DFT results

crystal & symmetry & functional & c13 [GPa] & c33 [GPa] & c44 [GPa] & Poisson's ratio νH in the Hill approximation & polycrystalline longitudinal sound velocity [km/s] & transverse elastic wave velocity in the polycrystal [km/s] \\
\hline
trigonal MgHgS2 & P3m1 & GGA-PBEsol & 43.32 & 85.12 & 14.60 & 0.372 & 4.000 & 1.803 \\